HfO2/SiO2 on Si(001) (model 2), O atom (bonded to 2 Si at 1.61 Å with an angle of 131°; 2.9 Å into the amorphous SiO2 from the SiO2/HfO2 interface nearest the channel's lower face) in a stack | r2SCAN ΔSCF on HSE06 geometries (remark: atoms' shifts narrowly missed their lab check; one small model of the interface) | O 1s binding energy shift with respect to the average peak position within the amorphous SiO2 on the upper surface of the channel -0.60 eV
corundum (Al2O3), P dopant on an Al site (P_Al), charge +2, atom: O with 1 P at 1.69 Å and 3 Al at 1.96 to 2.24 Å, 1.7 Å from the defect | PBEsol ΔSCF on r2SCAN geometries (remark: such values missed their lab check) | O 1s core-level binding energy shift from the defect-free crystal 1.63 eV
clean (010)-oriented NiSi surface (Pnma convention, b shorter than a and c), O atom (bonded to H and C, and to Ni of the surface) of intact adsorbed acetic acid, coverage 0.89 per nm² | r2SCAN ΔSCF on r2SCAN+rVV10 geometries (remark: not checked against measurements; the thin slab distorts; the surface is metastable, as it has a lower form; at best metastable, as a reacted form is lower) | O 1s CLS with the bare substrate's work function added, vs. gaseous AcOH (O site bonded to H and C) -2.74 eV | initial-state part of the O 1s shift (relative to O bonded to H and C in gaseous AcOH, after adding the adsorbate-free surface's work function) 0.44 eV | final-state (screening) part of the O 1s shift (relative to O bonded to H and C in gaseous AcOH, after adding the adsorbate-free surface's work function) -3.18 eV
amorphous InGaZnO4, O atom (neighbours Ga at 1.87 Å (which has 4 O), Ga at 1.90 Å (4 O), In at 2.13 Å (5 O); 2.42 Å from the defect) at an O vacancy (charge +2; the missing O was bonded to 3 In and 1 Ga; nearest metals In at 2.2 Å, Ga at 2.4 Å, In at 2.4 Å, In at 2.6 Å and Ga at 3.4 Å) | HSE06 ΔSCF on r2SCAN geometries (remark: not checked against measurements; a learned potential made the glass; without the cell's charged background, about 0.2 eV higher per unit of positive charge) | ΔBE(O 1s) relative to the O mean in the defect-free film 1.20 eV